DFT results

polar orthorhombic HfO2 (space group 29) with cation-site Y at 12.5% and compensating O vacancies on 3.12% of the O sublattice, ε_biax = +2%, (001) film, one Hf28Y4O62 SQS, monodomain, axes: 1 long, 3 along P (P = 0 in fluorite)
functional: DFT (LDA)
remark: not checked against measurements
piezoelectric stress coefficient e33: -1.54 C m⁻²
piezoelectric stress coefficient e31: -1.25 C m⁻²
piezoelectric stress coefficient e32: -1.17 C m⁻²
piezoelectric stress coefficient e15: -0.14 C m⁻²
piezoelectric stress coefficient e24: 0.53 C m⁻²

polar orthorhombic (Pca21) HfO2 with Ca on 3.12% of the cation sites, compensating vacancies on 1.56% of the O sites and uncompensated vacancies on 1.56% of the O sites, stress-free, one quasi-random Hf31CaO62 cell, single domain, axis 1 the long one and 3 along the polarization as counted from fluorite
functional: hybrid DFT (HSE06)
remark: not checked against measurements
piezoelectric stress coefficient e33: -1.22 C m⁻²
piezoelectric stress coefficient e31: -1.50 C m⁻²
piezoelectric stress coefficient e32: -1.28 C m⁻²
piezoelectric stress coefficient e15: -0.25 C m⁻²
piezoelectric stress coefficient e24: 0.53 C m⁻²

Cr-substituted wurtzite GaN (4.17% cation-site substitution), single-domain, fully relaxed Ga46Cr2N48 supercell, one special quasi-random structure
functional: DFT (r2SCAN)
remark: not checked against measurements; the gap is narrow, which makes responses unsure
piezoelectric stress coefficient e33: 0.80 C m⁻²
piezoelectric stress coefficient e31: -0.40 C m⁻²
piezoelectric stress coefficient e15: -0.21 C m⁻²
piezoelectric stress constant e31,f of a clamped thin film: -0.61 C m⁻²

layer-doped Pca21 HfO2 (La cation fraction 12.5%, adjacent cation planes parallel to the ab plane filled in succession, charge compensated by vacancies on 3.12% of the O sublattice), zero stress, Hf28La4O62 supercell, single domain, axis 1 ∥ long axis, axis 3 ∥ P (fluorite reference)
functional: DFT (PBEsol)
remark: not checked against measurements; the polar phase is strongly distorted
piezoelectric stress coefficient e33: -0.92 C m⁻²
piezoelectric stress coefficient e31: -0.48 C m⁻²
piezoelectric stress coefficient e32: -0.78 C m⁻²
piezoelectric stress coefficient e15: -0.01 C m⁻²
piezoelectric stress coefficient e24: 0.47 C m⁻²

ZrO2 in the polar orthorhombic Pca2_1 structure with Y replacing 3.12% and Gd replacing 3.12% of the cations, charge-balanced by vacancies on 1.56% of the O sites, no applied stress, random alloy modelled by one Zr30YGdO63 SQS, single-domain, axis convention: 1 the longest axis, 3 parallel to P on the fluorite-referenced branch
functional: DFT (LDA)
remark: not checked against measurements
piezoelectric stress coefficient e33: -1.70 C m⁻²
piezoelectric stress coefficient e31: -0.78 C m⁻²
piezoelectric stress coefficient e32: -1.66 C m⁻²
piezoelectric stress coefficient e15: -0.09 C m⁻²
piezoelectric stress coefficient e24: 0.76 C m⁻²

polar orthorhombic HfO2 (space group 29) with cation-site Li at 6.25% and compensating O vacancies on 4.69% of the O sublattice, no applied stress, random alloy modelled by one Hf30Li2O61 SQS, single-domain, axis convention: 1 the longest axis, 3 parallel to P on the fluorite-referenced branch
functional: r2SCAN+rVV10
remark: not checked against measurements
piezoelectric stress coefficient e33: -0.46 C m⁻²
piezoelectric stress coefficient e31: 0.59 C m⁻²
piezoelectric stress coefficient e32: -1.18 C m⁻²
piezoelectric stress coefficient e15: 0.34 C m⁻²
piezoelectric stress coefficient e24: 0.87 C m⁻²

Si,Ce-codoped polar orthorhombic HfO2 (Pca2₁) with 3.12% Si and 3.12% Ce on the cation sites, no applied stress, random alloy modelled by one Hf30SiCeO64 SQS, single-domain, axis convention: 1 the longest axis, 3 parallel to P on the fluorite-referenced branch
functional: r2SCAN+rVV10
remark: not checked against measurements
piezoelectric stress coefficient e33: -1.56 C m⁻²
piezoelectric stress coefficient e31: -1.92 C m⁻²
piezoelectric stress coefficient e32: -1.51 C m⁻²
piezoelectric stress coefficient e15: -0.34 C m⁻²
piezoelectric stress coefficient e24: 0.73 C m⁻²

wz-GaN:Ca,Nb with 8.33% Ca and 4.17% Nb as percentages of all cation sites, single-domain, fully relaxed Ga42Ca4Nb2N48 supercell, one special quasi-random structure
functional: hybrid DFT (HSE06)
remark: not checked against measurements
piezoelectric stress coefficient e33: 0.96 C m⁻²
piezoelectric stress coefficient e31: -0.40 C m⁻²
piezoelectric stress coefficient e15: -0.27 C m⁻²
piezoelectric stress constant e31,f of a clamped thin film: -0.73 C m⁻²

polar orthorhombic (space group No. 29) ZrO2 with Mg on 3.12% of cation sites, compensating V_O on 1.56% and uncompensated V_O on 3.12% of O sites, no applied stress, random alloy modelled by one Zr31MgO61 SQS, single-domain, axis convention: 1 the longest axis, 3 parallel to P on the fluorite-referenced branch
functional: DFT (PBEsol)
remark: not checked against measurements; functionals disagree widely
piezoelectric stress coefficient e33: -1.43 C m⁻²

polar orthorhombic Hf0.25Zr0.75O2 (space group 29) with cation-site Mg at 3.12% and compensating O vacancies on 1.56% of the O sublattice, no applied stress, random alloy modelled by one Zr24Hf7MgO63 SQS, single-domain, axis convention: 1 the longest axis, 3 parallel to P on the fluorite-referenced branch
functional: DFT (r2SCAN)
remark: not checked against measurements
piezoelectric stress coefficient e33: -1.28 C m⁻²
piezoelectric stress coefficient e31: -1.78 C m⁻²
piezoelectric stress coefficient e32: -1.73 C m⁻²
piezoelectric stress coefficient e15: -0.29 C m⁻²
piezoelectric stress coefficient e24: 0.68 C m⁻²

wurtzite GaN with Lu on 33.3% of the cation sites, (0001) film at +2% biaxial strain, one quasi-random Ga32Lu16N48 cell, single domain
functional: r2SCAN+rVV10
remark: not checked against measurements
piezoelectric stress coefficient e33: 2.31 C m⁻²
piezoelectric stress coefficient e31: -0.53 C m⁻²
piezoelectric stress coefficient e15: -0.17 C m⁻²
piezoelectric stress constant e31,f of a clamped thin film: -1.86 C m⁻²

Ge,Ce-codoped polar orthorhombic ZrO2 (Pca2₁) with 6.25% Ge and 6.25% Ce on the cation sites, no applied stress, random alloy modelled by one Zr28Ge2Ce2O64 SQS, single-domain, axis convention: 1 the longest axis, 3 parallel to P on the fluorite-referenced branch
functional: r2SCAN+rVV10
remark: not checked against measurements
piezoelectric stress coefficient e33: -2.79 C m⁻²
piezoelectric stress coefficient e31: -1.63 C m⁻²
piezoelectric stress coefficient e32: -2.91 C m⁻²
piezoelectric stress coefficient e15: -0.46 C m⁻²
piezoelectric stress coefficient e24: 1.41 C m⁻²

Ca,Ta-codoped polar orthorhombic ZrO2 (Pca2₁) with 6.25% Ca and 12.5% Ta on the cation sites, no applied stress, random alloy modelled by one Zr26Ta4Ca2O64 SQS, single-domain, axis convention: 1 the longest axis, 3 parallel to P on the fluorite-referenced branch
functional: hybrid DFT (HSE06)
remark: not checked against measurements
piezoelectric stress coefficient e33: -1.33 C m⁻²
piezoelectric stress coefficient e31: -2.31 C m⁻²
piezoelectric stress coefficient e32: -1.79 C m⁻²
piezoelectric stress coefficient e15: -0.27 C m⁻²
piezoelectric stress coefficient e24: 0.84 C m⁻²

wz-GaN:Be,Ge with 4.17% Be and 4.17% Ge as percentages of all cation sites, single-domain, fully relaxed Ga44Be2Ge2N48 supercell, one special quasi-random structure
functional: DFT (PBEsol)
remark: not checked against measurements
piezoelectric stress coefficient e33: 0.71 C m⁻²
piezoelectric stress coefficient e31: -0.41 C m⁻²
piezoelectric stress coefficient e15: -0.27 C m⁻²
piezoelectric stress constant e31,f of a clamped thin film: -0.58 C m⁻²